DFT results

| Compound | System | Theory | Remark | Base-10 logarithm of the reaction probability per incident gas molecule at 300 °C, if not blocked by the layer |
|---|---|---|---|---|
| Si2H6(ads) → SiH3SiH2(ads) + H(ads) on Mo(110) at an O precoverage of 8.0 nm⁻² | in-plane cell area 1.12 nm² | harmonic transition-state theory on rev-vdW-DF2 | this method missed its lab check on clean surfaces' barriers; the layer rearranges into a higher form than its reference, and a lower one may exist | 0.0 |